Computed values

r2SCAN+rVV10 gives the reaction AsCl3(g) → AsCl2* + Cl* (dissociative adsorption) at neighbouring atoms of two dimers in one row (bare Si and bare Si) on otherwise H-covered Si(001)-2×1 (2.36 nm² cell) (remark: not checked against measurements) an adsorption energy before reaction (negative if bound) of -0.91 eV and a reaction energy (from the separated reactants to the product) of -3.36 eV.
HSE06-D3(BJ)//r2SCAN+rVV10 with a ωB97M-V cluster correction gives the etch step (*NH)SiF(CH3)2 + HF(g) → *NH2 + SiF2(CH3)2(g) (HF breaking the last Si-N back bond) on OH-terminated SiO₂(101) (α-cristobalite, single silanols, 4.9 OH nm⁻²) (lateral cell size: 1.63 nm²) (remark: not checked against measurements) an adsorption energy before reaction (negative if bound) of -0.31 eV, a reaction energy (from the separated reactants to the separated products) of -0.49 eV, a reaction energy (from the separated reactants to the adsorbed products, before desorption) of -0.97 eV and a desorption energy of the gaseous product of 0.48 eV.